DFT results

At the r2SCAN+rVV10 level, a-B50N30Si14H6 (mass density 2.748 g cm⁻³) (remark: a learned potential made the glass) shows a Young's modulus of 303.596 GPa, an average coordination number of 4.123, a mean bond length of 1.717 Å, a formation energy E_f of -0.365 eV per atom and a hydrostatic stress (compression positive) of 4.769 GPa.

According to r2SCAN+rVV10, amorphous C61N22Si17 at 3.055 g/cm³ (remark: a learned potential made the glass) has a Young's modulus of 374.736 GPa, an average coordination number of 3.430, a mean bond length of 1.593 Å, a formation energy E_f of 0.102 eV per atom and a hydrostatic stress (compression positive) of 8.417 GPa.

At the r2SCAN+rVV10 level, amorphous Si64N16H15O5 at 2.135 g/cm³ (remark: a learned potential made the glass) shows a Young's modulus of 93.500 GPa, a mean bond length of 2.127 Å, a formation energy E_f of -0.290 eV per atom and a hydrostatic stress (compression positive) of -1.836 GPa.

At the r2SCAN+rVV10 level, amorphous B55C45 at 1.719 g/cm³ (remark: a learned potential made the glass) shows a Young's modulus of 160.072 GPa, an average coordination number of 3.803, a mean bond length of 1.630 Å, a formation energy E_f of 0.424 eV per atom and a hydrostatic stress (compression positive) of -4.061 GPa.

According to r2SCAN+rVV10, a-B63Si37 (mass density 2.404 g cm⁻³) (remark: a learned potential made the glass) has a Young's modulus of 197.077 GPa, an average coordination number of 5.156, a mean bond length of 1.963 Å, a formation energy E_f of 0.256 eV per atom and a hydrostatic stress (compression positive) of -2.403 GPa.

At the r2SCAN+rVV10 level, a-Si68N24O8 (at.%, mass density 2.502 g cm⁻³) (remark: a learned potential made the glass) shows a Young's modulus of 141.013 GPa, an average coordination number of 3.583, a mean bond length of 2.059 Å, a formation energy E_f of -0.582 eV per atom and a hydrostatic stress (compression positive) of -1.630 GPa.

At the r2SCAN+rVV10 level, a-B26C48N26 (at.%, mass density 3.254 g cm⁻³) (remark: a learned potential made the glass) shows a Young's modulus of 650.265 GPa, an average coordination number of 3.717, a mean bond length of 1.522 Å, a formation energy E_f of 0.060 eV per atom and a hydrostatic stress (compression positive) of 23.099 GPa.

At the r2SCAN+rVV10 level, a-Si64N36 (mass density 2.818 g cm⁻³) (remark: a learned potential made the glass) shows a Young's modulus of 187.066 GPa, an average coordination number of 3.677, a mean bond length of 1.991 Å, a formation energy E_f of -0.525 eV per atom and a hydrostatic stress (compression positive) of 2.195 GPa.

According to r2SCAN+rVV10, amorphous Si58H37O5 at 1.886 g/cm³ (remark: a learned potential made the glass) has a Young's modulus of 54.295 GPa, an average coordination number of 3.828, a mean bond length of 2.276 Å, a formation energy E_f of -0.049 eV per atom and a hydrostatic stress (compression positive) of 1.275 GPa.

At the r2SCAN+rVV10 level, a-Si65N29O6 (at.%, mass density 2.577 g cm⁻³) (remark: a learned potential made the glass) shows a Young's modulus of 151.238 GPa, an average coordination number of 3.553, a mean bond length of 2.014 Å, a formation energy E_f of -0.623 eV per atom and a hydrostatic stress (compression positive) of -0.175 GPa.

According to r2SCAN+rVV10, a-Si74N20C6 (mass density 2.203 g cm⁻³) (remark: a learned potential made the glass) has a Young's modulus of 119.423 GPa, a mean bond length of 2.140 Å, a formation energy E_f of -0.056 eV per atom and a hydrostatic stress (compression positive) of -5.833 GPa.

According to r2SCAN+rVV10, a-C71H29 (mass density 2.813 g cm⁻³) (remark: a learned potential made the glass) has a Young's modulus of 536.882 GPa, an average coordination number of 3.733, a mean bond length of 1.500 Å, a formation energy E_f of 0.391 eV per atom and a hydrostatic stress (compression positive) of 32.260 GPa.

At the r2SCAN+rVV10 level, a-C28N27Si26B19 (mass density 2.899 g cm⁻³) (remark: a learned potential made the glass) shows a Young's modulus of 297.681 GPa, an average coordination number of 3.604, a mean bond length of 1.696 Å, a formation energy E_f of -0.312 eV per atom and a hydrostatic stress (compression positive) of 4.234 GPa.

According to r2SCAN+rVV10, a-B73N27 (at.%, mass density 2.450 g cm⁻³) (remark: a learned potential made the glass) has a Young's modulus of 336.546 GPa, an average coordination number of 4.392, a mean bond length of 1.667 Å, a formation energy E_f of -0.355 eV per atom and a hydrostatic stress (compression positive) of -3.043 GPa.

At the r2SCAN+rVV10 level, a-C45N26Si21H8 (mass density 2.887 g cm⁻³) (remark: a learned potential made the glass) shows a Young's modulus of 291.994 GPa, an average coordination number of 3.392, a mean bond length of 1.626 Å, a formation energy E_f of -0.166 eV per atom and a hydrostatic stress (compression positive) of 7.521 GPa.

According to r2SCAN+rVV10, a-C92H8 (mass density 3.156 g cm⁻³) (remark: a learned potential made the glass) has a Young's modulus of 762.504 GPa, an average coordination number of 3.781, a mean bond length of 1.520 Å, a formation energy E_f of 0.520 eV per atom and a hydrostatic stress (compression positive) of 15.569 GPa.